DFT results

| Crystal | Space group | Case | Theory | Remark | Result |
|---|---|---|---|---|---|
| beta-silicon nitride | - | Fe at the Si position (FeSi), μ$_{tot}$(q = 0) = 4 μB, μ$_{tot}$(q = -1) = 5 μB | HISS | the spin is unsure; may be a broken-symmetry spin state; such values missed their lab check | classical (Franck-Condon) emission energy for radiative electron capture at charge 0 4.59 eV; vertical defect-to-conduction-band transition energy, initial charge -1 6.29 eV; E$_{em}$ for hole capture at q = -1 (vertical, if radiative) 0.34 eV; optical ionization energy (vertical) for hole detrapping from charge 0 2.04 eV |
| monoclinic hafnium oxide | P2$_{1}$/c | Se at the O position (SeO), O site type: 3 × Hf at mean 2.08 Å, spin polarization 0 μB at q = +6 and 1 μB at q = +5, metastable minimum used for q = +5 | HSE06 hybrid DFT | it has rearranged away from the named sites; one charge is never the lowest (negative U); an unsure charge correction; such energies were too low in their lab check | classical (Franck-Condon) emission energy for radiative electron capture at charge +6 2.41 eV |
| monoclinic ZrO2 | P21/c | Te on O's site, on the O site with 4 Zr neighbours at a mean 2.21 Å, net spin 1 μB at charge +3 and 0 μB at charge +2, in a metastable form at charge +2 | HISS | it has rearranged away from the named sites; one charge is never the lowest (negative U); the host also self-traps holes; such values missed their lab check | E$_{em}$ for hole capture at q = +2 (vertical, if radiative) 1.73 eV; optical ionization energy (vertical) for hole detrapping from charge +3 4.40 eV |
| diamond cubic Si | Fd-3m | Ag on Si's site, net spin 1 μB at charge 0 and 2 μB at charge -1 | r2SCAN meta-GGA | the spin is unsure; such energies were too low in their lab check | classical (Franck-Condon) emission energy for radiative electron capture at charge 0 0.24 eV; vertical defect-to-conduction-band transition energy, initial charge -1 0.35 eV; E$_{em}$ for hole capture at q = -1 (vertical, if radiative) 0.42 eV; optical ionization energy (vertical) for hole detrapping from charge 0 0.53 eV |
| 4H-SiC | P63mc | interstitial B, net spin 0 μB at charge +3 and 1 μB at charge +2, in a metastable form at charge +3 | r2SCAN meta-GGA | such energies were too low in their lab check | classical (Franck-Condon) emission energy for radiative electron capture at charge +3 1.78 eV; optical ionization energy (vertical) for hole detrapping from charge +3 0.83 eV |
| wurtzite aluminum nitride | P6$_{3}$mc | Al vacancy (VAl), μ$_{tot}$(q = 0) = 3 μB, μ$_{tot}$(q = -1) = 2 μB | r2SCAN meta-GGA | such energies were too low in their lab check | classical (Franck-Condon) emission energy for radiative electron capture at charge 0 2.93 eV; vertical defect-to-conduction-band transition energy, initial charge -1 3.91 eV; E$_{em}$ for hole capture at q = -1 (vertical, if radiative) 0.99 eV; optical ionization energy (vertical) for hole detrapping from charge 0 1.98 eV |
| beta-gallium oxide | - | N at the O position (NO), oxygen site having 3 gallium neighbours, mean distance 1.91 Å, excess of spin-up over spin-down worth 1 μB at charge +4 and 0 μB at charge +3 | DD-r2SCAN | it has rearranged away from the named sites; the same atoms are lower as another defect; one charge is never the lowest (negative U); the spin is unsure; such values missed their lab check | classical (Franck-Condon) emission energy for radiative electron capture at charge +4 1.93 eV; vertical defect-to-conduction-band transition energy, initial charge +3 5.53 eV |
| zinc-blende SiGe | - | vanadium interstitial, atomically ordered alloy, net magnetization 2 μB/cell (q = +1), 1 μB/cell (q = 0), metastable structure at q = +1 | DD-r2SCAN | the spin is unsure; such values missed their lab check | classical (Franck-Condon) emission energy for radiative electron capture at charge +1 0.20 eV; vertical defect-to-conduction-band transition energy, initial charge 0 0.40 eV; E$_{em}$ for hole capture at q = 0 (vertical, if radiative) 0.70 eV; optical ionization energy (vertical) for hole detrapping from charge +1 0.89 eV |
| α-quartz silica | P3$_{2}$21 | F at the O position (FO), overall spin moment 1 μB when the defect charge is 0, 0 μB when it is -1, metastable arrangement when it is -1 | HSE06 hybrid DFT | one charge is never the lowest (negative U); such energies were too low in their lab check | classical (Franck-Condon) emission energy for radiative electron capture at charge 0 0.21 eV; vertical defect-to-conduction-band transition energy, initial charge -1 3.45 eV; E$_{em}$ for hole capture at q = -1 (vertical, if radiative) 4.37 eV; optical ionization energy (vertical) for hole detrapping from charge 0 7.61 eV |
| wurtzite gallium nitride | - | gallium–nitrogen divacancy (VGa–VN), μ$_{tot}$(q = -1) = 1 μB, μ$_{tot}$(q = -2) = 0 μB | r2SCAN meta-GGA | such energies were too low in their lab check | classical (Franck-Condon) emission energy for radiative electron capture at charge -1 0.53 eV; vertical defect-to-conduction-band transition energy, initial charge -2 1.37 eV; E$_{em}$ for hole capture at q = -2 (vertical, if radiative) 1.00 eV; optical ionization energy (vertical) for hole detrapping from charge -1 1.83 eV |